formula; symmetry; functional; result
InScSe₂; #166; r2SCAN+rVV10, harmonic; "r2SCAN frequency of the lowest optical mode at Γ (negative values denote imaginary frequencies) 46 1/cm; highest optical phonon frequency at the Gamma point calculated with r2SCAN without LO/TO splitting 275 1/cm; r2SCAN frequency of the softest cell-doubling mode (imaginary shown as negative) 21 1/cm; r2SCAN imaginary soft-mode frequency (most negative value, 0 if none) 0 1/cm; highest r2SCAN phonon frequency 294 1/cm; mode-averaged phonon frequency ω_avg from the r2SCAN meta-GGA 124 1/cm"
ZnAg₂SiO₄; #7; r2SCAN, harmonic; "r2SCAN frequency of the lowest optical mode at Γ (negative values denote imaginary frequencies) 40 1/cm; highest optical phonon frequency at the Gamma point calculated with r2SCAN without LO/TO splitting 930 1/cm; r2SCAN frequency of the softest cell-doubling mode (imaginary shown as negative) 30 1/cm; r2SCAN imaginary soft-mode frequency (most negative value, 0 if none) 0 1/cm; highest r2SCAN phonon frequency 956 1/cm; mode-averaged phonon frequency ω_avg from the r2SCAN meta-GGA 345 1/cm"
AgIn2SbTe2; I-4m2; r2SCAN, harmonic; "r2SCAN frequency of the lowest optical mode at Γ (negative values denote imaginary frequencies) 30 1/cm; highest optical phonon frequency at the Gamma point calculated with r2SCAN without LO/TO splitting 177 1/cm; r2SCAN frequency of the softest cell-doubling mode (imaginary shown as negative) 24 1/cm; r2SCAN imaginary soft-mode frequency (most negative value, 0 if none) 0 1/cm; highest r2SCAN phonon frequency 187 1/cm; mode-averaged phonon frequency ω_avg from the r2SCAN meta-GGA 105 1/cm"
Ga₂Ag₂TeS₃; #5; r2SCAN, harmonic; "r2SCAN frequency of the lowest optical mode at Γ (negative values denote imaginary frequencies) 24 1/cm; highest optical phonon frequency at the Gamma point calculated with r2SCAN without LO/TO splitting 343 1/cm; r2SCAN frequency of the softest cell-doubling mode (imaginary shown as negative) 23 1/cm; r2SCAN imaginary soft-mode frequency (most negative value, 0 if none) 0 1/cm; highest r2SCAN phonon frequency 371 1/cm; mode-averaged phonon frequency ω_avg from the r2SCAN meta-GGA 170 1/cm"
SnLu₃C; #221; r2SCAN+rVV10, harmonic; "r2SCAN frequency of the lowest optical mode at Γ (negative values denote imaginary frequencies) 105 1/cm; highest optical phonon frequency at the Gamma point calculated with r2SCAN without LO/TO splitting 463 1/cm; r2SCAN frequency of the softest cell-doubling mode (imaginary shown as negative) 36 1/cm; r2SCAN imaginary soft-mode frequency (most negative value, 0 if none) 0 1/cm; highest r2SCAN phonon frequency 558 1/cm; mode-averaged phonon frequency ω_avg from the r2SCAN meta-GGA 186 1/cm"
AlY₃N₂; #194; r2SCAN+rVV10, harmonic; "r2SCAN frequency of the lowest optical mode at Γ (negative values denote imaginary frequencies) 46 1/cm; highest optical phonon frequency at the Gamma point calculated with r2SCAN without LO/TO splitting 485 1/cm; r2SCAN frequency of the softest cell-doubling mode (imaginary shown as negative) -107 1/cm; r2SCAN imaginary soft-mode frequency (most negative value, 0 if none) -107 1/cm; highest r2SCAN phonon frequency 498 1/cm"
Ga₁₅Cu₃₂PtSc₁₆; #229; r2SCAN, harmonic; "r2SCAN frequency of the lowest optical mode at Γ (negative values denote imaginary frequencies) 31 1/cm; highest optical phonon frequency at the Gamma point calculated with r2SCAN without LO/TO splitting 288 1/cm; r2SCAN frequency of the softest cell-doubling mode (imaginary shown as negative) 51 1/cm; r2SCAN imaginary soft-mode frequency (most negative value, 0 if none) 0 1/cm; highest r2SCAN phonon frequency 288 1/cm; mode-averaged phonon frequency ω_avg from the r2SCAN meta-GGA 155 1/cm"
Mg₂BiO₄; #227; r2SCAN, harmonic; "r2SCAN frequency of the lowest optical mode at Γ (negative values denote imaginary frequencies) 97 1/cm; highest optical phonon frequency at the Gamma point calculated with r2SCAN without LO/TO splitting 625 1/cm; r2SCAN frequency of the softest cell-doubling mode (imaginary shown as negative) 68 1/cm; r2SCAN imaginary soft-mode frequency (most negative value, 0 if none) 0 1/cm; highest r2SCAN phonon frequency 625 1/cm; mode-averaged phonon frequency ω_avg from the r2SCAN meta-GGA 327 1/cm"